CdLi2S2Se2Si (space group Fmm2)
functional: GGA-PBEsol
density: 3.591 g/cm³
mean distance to the nearest neighbour: 2.295 Å
lattice constant a: 7.785 Å
lattice constant b: 7.984 Å
mean distance from the Li site to its 4 nearest neighbours: 2.447 Å

LaHfNbO6 (space group P312)
functional: HSE12s
theoretical smallest direct gap: 5.655 eV

Fe3MnPdPt (space group Pmm2)
functional: HSE
magnetic moment: 2.32 μB per atom

Hf2RhAu3 (space group P4mm)
functional: r²SCAN
volume: 17.7 Å³ per atom

WIr2 (space group C2/m), on the lattice of WCo2
functional: HSE
theoretical band gap: 0.00 eV

Fe7Co3 (space group P3m1)
functional: r²SCAN
formation energy: 0.13 eV per atom

CS14 (space group R-3m), at 3 GPa
functional: PBEsol+D3(BJ)
remark: without LO-TO splitting
highest zone-center phonon: 1519 cm⁻¹

ZnBi2O4 (space group C2/m)
functional: HSE
formation energy: -1.05 eV per atom

C7Si4Zr3 (space group R3m)
functional: HSE
remark: doubtful: it includes the strain energy of another functional's geometry
formation energy: -0.07 eV per atom

C4Ge2Si3Sn3 (space group P3m1), at 4 GPa
functional: r2SCAN+rVV10
change in volume: -4.048 %

Co6NiPt (space group C2/m)
functional: EAM (force field)
remark: without LO-TO splitting
highest zone-center phonon: 302 cm⁻¹

AgLi2NaRb4Te4 (space group I-42m)
functional: optB86b-vdW
theoretical band gap: 1.74 eV

CsScTe2 (space group Ama2)
functional: r2SCANh
theoretical smallest direct gap: 2.492 eV

In3S4 (space group Cmmm)
functional: r²SCAN
lattice constant a: 7.789 Å
lattice constant b: 10.66 Å
lattice constant c: 3.836 Å
density: 4.930 g/cm³
mean distance to the nearest neighbour: 2.649 Å
shortest distance from S to its first shell of neighbours: 2.637 Å

Cd2FeRh4Zn (space group P4/mmm)
functional: rVV10
remark: not the ground state; without LO-TO splitting
highest zone-center phonon: 226 cm⁻¹

AlInS2 (space group R3m)
functional: GGA-PBEsol
formation energy: -0.80 eV per atom

Mg3N4W (space group I-42m)
functional: GGA-PBEsol
density: 5.030 g/cm³
mean distance to the nearest neighbour: 1.955 Å
lattice constant a: 4.719 Å
lattice constant c: 9.274 Å
mean distance from the Mg site to its 4 nearest neighbours: 2.089 Å

hexagonal Al4C4Si, -3% biaxial strain in the (0001) plane
functional: PET-OMAD-S+D3(BJ) (machine-learned potential)
energy relative to the unstrained cell: 31.50 meV/atom
mean in-plane stress, positive in tension: -16.34 GPa

Cd2Hg4S3Se3 (space group P1)
functional: optB86b-vdW
theoretical band gap: 0.00 eV

CdNZr2 (space group Cmcm)
functional: GGA-PBEsol
elastic Debye temperature: 407.2 K

CuMn5Pt6 (space group C2/m)
functional: GGA-PBEsol
remark: not the ground state
volume: 14.2 Å³ per atom

C4H4N8O2 (space group P21/c)
functional: HSE06+D3
electron effective mass: 5.09 electron masses

Ca5MgTe5S (space group Cm), -1.5% biaxial strain in the (100) plane
functional: HSE
theoretical band gap: 2.29 eV

Si3V2Zr2 (space group C2/m)
functional: PET-OMAD-S (machine-learned potential)
formation energy: -0.59 eV per atom